DFT results

According to rev-vdW-DF2//r²SCAN+rVV10, the etch step (*Si)2SiF2 → the surface without it + SiF2(g) (SiF2 leaving; once the site has reacted with 1 F2) on Si(111), with one F on each top Si atom (1.15 nm² cell) (remark: r2SCAN+rVV10 missed its lab check on desorption; an adsorbed atom starts beneath the surface; other bonds change too) has an E_rxn to the isolated products of 2.10 eV and an energy to desorb the gaseous product of 0.20 eV.

At the rev-vdW-DF2 level, the reaction Ti(CH3C(CH2)CH3)CpCl2* → TiCpCl2* + CH3C(CH2)CH3* on Al-terminated γ-TiAl(110) (remark: this method puts whole depositions too far uphill) shows a reaction energy with each species adsorbed separately of -1.04 eV.